DFT results

When the reaction Al* + 3 F* + 3 SiI4(g) → AlI3(g) + 3 SiFI3(g) at the added Al atom (originally bonded to 5 F) on α-AlF3(01-12) with one extra AlF3 formula unit (1.92 nm² cell) is calculated with r2SCAN+rVV10 (remark: this method missed its lab check on which materials etch), the energy of the overall reaction per atom removed is 2.75 eV.
We ran r2SCAN+rVV10 on the reaction Al* + 3 F* + 2 Hhfac(g) → Al vacancy + AlF(hfac)2(g) + 2 HF(g) at a top Al atom (originally bonded to 3 O and 3 F) on fluorinated α-Al2O3(0001) with 15.3×10¹⁴ F/cm² (1.37 nm² cell) (remark: this method missed its lab check on which materials etch) and found that its energy of the overall reaction per atom removed is 3.79 eV.
When the etch reaction ZrF4(s) + 2 CH4(g) → ZrF2(CH3)2(g) + 2 HF(g) of bulk ZrF4 [C2/c] is calculated with HSE06-D3(BJ)//r2SCAN+rVV10 (remark: only r2SCAN+rVV10 has a lab check's verdict), the energy of the overall reaction per atom removed is 6.91 eV.
We ran HSE06-D3(BJ)//r2SCAN+rVV10 on the reaction Hf* + 4 F* + 2 Hhfac(g) → Hf vacancy + HfF2(hfac)2(g) + 2 HF(g) at a top Hf atom (originally bonded to 5 F and 1 O) on amorphous HfO2 with 6.7 F per nm² (1.19 nm² cell) (remark: r2SCAN+rVV10 missed its lab check on which materials etch; one patch of a glass that a learned potential made; the surface is metastable, as it has a lower form) and found that its energy of the overall reaction per atom removed is 3.54 eV.
When the reaction Hf* + 4 F* + 4 Hhfac(g) → Hf vacancy + Hf(hfac)4(g) + 4 HF(g) at a top Hf atom (originally bonded to 6 F) on a-HfF4 (1.39 nm² cell) is calculated with HSE06-D3(BJ)//r2SCAN+rVV10 (remark: r2SCAN+rVV10 missed its lab check on which materials etch; one site of one small amorphous model), the energy of the overall reaction per atom removed is 2.20 eV.